transition-state theory on rev-vdW-DF2//r2SCAN+rVV10 (no better than guessing on published processes) gives the initial uptake of tricarbonyl(trimethylenemethane)ruthenium after the inhibitor trimethoxy(propyl)silane (100 Pa; a full layer wherever it stays) on (2×1)-reconstructed Si(100) with each dimer atom capped by a single H compared with amorphous SiO$_2$ bearing 4.1 OH/nm² (p$_{precursor}$ = 10 Pa) (remark: this method missed its lab check on sticking probabilities; first steps on ideal surfaces, not a film's selectivity; one patch of a glass that a learned potential made; the reference surface relaxed to a lower form; the slab has a lower form; this approach missed its lab check on selectivity; uptake on H-terminated Si is rough) a log10 of the uptake rate on H-terminated Si over that on SiO2 (150 °C) of -8.9.